Calculated properties

Task: estimate the r2SCAN meta-GGA result for tetragonal Cs₄SnGe₈ in I4mm, tetragonal.
Answer: volume 38.7 A^3/atom

Q: What does r²SCAN+U give for rhombohedral GaVO₃ in R3c, rhombohedral?
A: The shear modulus is 63.9 GPa and the elastic modulus is 175 GPa.

Q: What does r2SCAN meta-GGA give for cubic Hf₂Co₃IrIn₂ in Pn3̄m, cubic?
A: The shear modulus is 84 GPa and the elastic modulus is 214 GPa.

Task: estimate the r2SCAN meta-GGA result for Mg6As in R-3.
Answer: volume 21.4 A^3/atom